Within GGA-PBEsol, tetragonal WGe2 (I4/mmm) ([100] axis strained uniaxially by -0.75%) is found to have a density of states within about 0.2 eV of the Fermi energy of 0.289 states/eV per atom, a mean Fermi velocity ⟨vF⟩ of 4.641 10⁵ m/s, a strain energy per atom of 0.769 meV atom⁻¹ and an applied uniaxial stress (σ > 0 for tension) of -2.170 GPa.

Within GAM, trigonal ordered Rb0.5Na0.5ZnP (P-3m1) is found to have a B0 of 36 GPa.

tetragonal Na2RbFrOBr2 (I4mm) was studied in r²SCAN, where its static relative permittivity equals 6.6.

ScGe2SbSe5 (P3m1) was studied in DFT-LDA, where its cell volume per atom equals 23.8 A^3/atom.

Within DFT-LDA, cubic V4SiSe8 (F-43m) is found to have a density of states within about 0.4 eV of the Fermi energy of 0.666 states/eV per atom, a spin polarization near the Fermi level of 2.47 % and a maximum site-projected spin moment of 0.404 μB.

orthorhombic Zr2HfO (Cmmm) (in the HfTi2O lattice) was studied in r²SCAN (remark: without LO-TO splitting), where its maximum zone-center phonon frequency (no LO-TO splitting) equals 649 cm⁻¹.

hexagonal NiTaP (P6_3/mmc) was studied in HSE, where its density of states within about 0.2 eV of the Fermi energy equals 0.234 states/eV per atom, its modulus of rigidity (Hill average) equals 106.6 GPa, its E_Hill equals 279.8 GPa, its elastic stiffness constant C11 equals 411.0 GPa, its elastic stiffness constant C12 equals 244.9 GPa and its elastic stiffness constant C13 equals 158.9 GPa.

Within v2-sregTM, rhombohedral PtTi4 (R-3m) is found to have a calculated band gap Eg of 0.00 eV.

Within PBEsol+DMFT, tetragonal VN (I4_1md) is found to have a maximum dynamically screened moment of a d shell in the paramagnetic state of 0.000 μB and a largest instantaneous d-shell moment m_inst of 1.669 μB.

Within HSE06@PBE, BeCd2SeTe2 (P3m1) is found to have a calculated band gap Eg of 1.31 eV.

triclinic CsSiSe3 (P-1) was studied in r²SCAN+D3(BJ) (remark: doubtful: it includes the strain energy of another functional's geometry), where its heat of formation equals -0.85 eV atom⁻¹.

Mo2Cr3Fe (R-3m) was studied in PET-OMat-S (machine-learned potential), where its elastic stiffness constant C44 equals 57.22 GPa, its VRH Poisson's ratio equals 0.357, its polycrystalline longitudinal sound velocity equals 5.993 km/s, its transverse acoustic velocity vT in polycrystalline form equals 2.823 km/s and its Debye temperature from elastic constants equals 404.0 K.